Computed values

rhodium silicide RhSi (Pnma, orthorhombic), lithium diffusion by exchange with a vacancy, on Si's site, paired with a vacancy of Si, axes b < a < c, rich limits set by the pure elements or spontaneous vacancies, ignoring other compounds; RPBE on r²SCAN geometries (remark: the same calculation in r2SCAN missed its lab check; diffusion in real samples may be far faster); activation energy of diffusion with equilibrium vacancies (Rh-rich): 1.72 eV; activation energy of diffusion with equilibrium vacancies (Si-rich): 3.30 eV
amorphous oxide of In and Zn in the atomic ratio 1:3, O atom (bonded to 1 In and 3 Zn; 2.99 Å from the defect) at an O vacancy holding one H (charge -1; as H on metal; the missing O was bonded to 1 In and 3 Zn; nearest metals In at 1.7 Å, Zn at 1.9 Å, Zn at 2.0 Å, Zn at 2.2 Å and Zn at 3.1 Å); HSE06 on r²SCAN geometries (remark: such values missed their lab check; a learned potential made the glass; it may ionize in a larger cell; metals trap two of the electrons, and in HSE06 such forms are almost never as stable as charge +1); quadrupole coupling C_Q of ¹⁷O: -2.18 MHz
MgZnSe2 (P-4m2), Ta on Mg's site, an ordered alloy; HSE06 hybrid DFT; highest stable charge: 3 e; lowest stable charge: 0.00 e
antipolar orthorhombic (Pbca) ZrO2 with Ti on 12.5% of the cation sites, clamped to the polar phase's (001) plane at 0% biaxial strain, in its own lowest orientation, one quasi-random Zr28Ti4O64 cell; DFT-LDA (remark: not checked against measurements); energy relative to the polar Pca21 film: -8.7 meV per formula unit
monoclinic HfO2, pair made of an aluminum substitutional on hafnium and an indium substitutional on hafnium, charge -1, spin 1/2, about C1 symmetry, nucleus: O with 3 Hf at 2.10 to 2.14 Å and 1 O at 2.15 Å, 2.15 Å from the atom with the most spin; PBEsol on HSE06 geometries (remark: this charge is never the stable one); isotropic ¹⁷O hyperfine coupling a: -50.0 MHz; axial ¹⁷O hyperfine coupling b (A∥ = a + 2b): -59.4 MHz; quadrupole coupling eQVzz/h of ¹⁷O: -4.76 MHz; net spin on the atom (in its Voronoi cell): 0.373 electrons
Si, pair made of a substitutional arsenic impurity and a substitutional sulfur impurity, charge 0, spin 1/2, about Cs symmetry, nucleus: Si with 1 S at 2.30 Å and 3 Si at 2.33 to 2.35 Å, with the most spin, mean of 2 alike; HSE06 hybrid DFT (remark: the cell is far too small for this state; the isotropic part lacks core polarization); isotropic ²⁹Si hyperfine coupling a: -34.1 MHz; axial ²⁹Si hyperfine coupling b (A∥ = a + 2b): -9.51 MHz
ScAl intermetallic (Pm-3m, cubic), Fe in solid solution, rich limits set by the pure elements or spontaneous vacancies, ignoring other compounds; optB86b-vdW on r²SCAN geometries (remark: the same calculation in r2SCAN missed its lab check; this route is in doubt); equilibrium activation energy of diffusion by Al vacancies, from its most stable site (Sc-rich): 3.00 eV; equilibrium activation energy of diffusion by Al vacancies, from its most stable site (Al-rich): 4.03 eV
amorphous oxide of In and Ga in the atomic ratio 1:2, O atom (bonded to 1 In and 2 Ga; 3.18 Å from the defect) at an O vacancy holding one H (charge +1; as H on metal; the missing O was bonded to 2 In and 1 Ga; nearest metals Ga at 1.9 Å, In at 2.7 Å, Ga at 3.0 Å, Ga at 3.2 Å and In at 3.2 Å); LAK on r²SCAN geometries (remark: such values missed their lab check; a learned potential made the glass); quadrupole coupling C_Q of ¹⁷O: 3.68 MHz
Ir(111) surface with a 1/4 ML (2×2) oxygen overlayer in fcc hollow sites, surface O atom (bonded to 3 Ir, and to Al of the adsorbate; 0.1 Å above the adsorbate-free surface's top heavy atom) beside intact adsorbed AlMeCl2, coverage 0.98 per nm²; r²SCAN+rVV10 (remark: at best metastable, as a reacted form is lower); shortest bond length O-Ir: 2.11 Å; longest bond length O-Ir: 2.15 Å; bond length O-Al (to the adsorbate): 1.82 Å
C_Si substitutional defect near the SiO2-on-4H-SiC polar-face interfaces (model 3), 5.1 Å into the amorphous SiO2 from interface 1, the Si face, (0001), of 4H-SiC against SiO2, at a site bonded to 4 O; HSE06 hybrid DFT (remark: one site in one model); net spin moment (charge state 0): 0.00 μB; length of the C atom's shortest bond, to O (charge state 0): 1.394 Å; intrinsic atomic orbital (IAO) charge of the C atom (charge state 0): 0.81 e
Ge, pair made of a substitutional nitrogen impurity and an interstitial oxygen atom, at the measured lattice, charge 0, spin 1/2, about C1 symmetry, nucleus: Ge with 4 Ge at 2.45 Å, 4.03 Å from the atom with the most spin, the higher in isotropic coupling's size of 2 such; HSE06 hybrid DFT; net spin on the atom (in its Voronoi cell): 0.035 electrons; net s spin on the atom (in its PAW sphere): 0.004 electrons; net p spin on the atom (in its PAW sphere): 0.016 electrons; net d spin on the atom (in its PAW sphere): 0.001 electrons
elementary step Zr(C2H5)I3* → ZrI3* + C2H5* on the Al-terminated D0₂₃-ZrAl3(110) slab; harmonic transition-state theory on rev-vdW-DF2 (remark: this method missed its lab check on barriers); log10 of the forward rate constant in s⁻¹ (200 °C): 6.7; log10 of the forward rate constant in s⁻¹ (300 °C): 7.9; log10 of the forward rate constant in s⁻¹ (400 °C): 8.7; log10 of the backward rate constant in s⁻¹ (300 °C, per site at unit coverages): 8.6